DFT results

At the r²SCAN+rVV10 level, a slab model of the orthorhombic Pca21 HfO2 (110) surface (free-standing, 8 cation layers) (polar c axis, coverage of 2 H2O per 36 Å² on each face) (remark: not checked against measurements) shows a change from the bulk in the spacing between cation layers 1 and 2 (counted from the surface, mean of both faces) of 0.3 %, a change from the bulk in the spacing between cation layers 2 and 3 (counted from the surface, mean of both faces) of -0.6 %, a change from the bulk in the spacing between cation layers 3 and 4 (counted from the surface, mean of both faces) of 0.9 % and a change from the bulk in the spacing between cation layers 4 and 5 (counted from the surface, mean of both faces) of -0.4 %. At the r²SCAN+rVV10 level, a freestanding Hf0.5Zr0.5O2 membrane with (101) faces and 7 cation layers, derived from the monoclinic P21/c polymorph (Hf/Zr/Hf/Zr plane sequence, bare faces) (remark: this method missed its lab check) shows a change from the bulk in the spacing between cation layers 1 and 2 (counted from the surface, mean of both faces) of -26.8 %, a change from the bulk in the spacing between cation layers 2 and 3 (counted from the surface, mean of both faces) of 17.6 % and a change from the bulk in the spacing between cation layers 3 and 4 (counted from the surface, mean of both faces) of -1.9 %. At the r²SCAN+rVV10 level, a slab model of the orthorhombic Pca21 ZrO2 (110) surface (free-standing, 8 cation layers) (polar c axis, coverage of 3 H2O per 37 Å² on each face) (remark: not checked against measurements) shows a change from the bulk in the spacing between cation layers 1 and 2 (counted from the surface, mean of both faces) of 2.1 %, a change from the bulk in the spacing between cation layers 2 and 3 (counted from the surface, mean of both faces) of -1.3 %, a change from the bulk in the spacing between cation layers 3 and 4 (counted from the surface, mean of both faces) of 1.6 % and a change from the bulk in the spacing between cation layers 4 and 5 (counted from the surface, mean of both faces) of -0.8 %.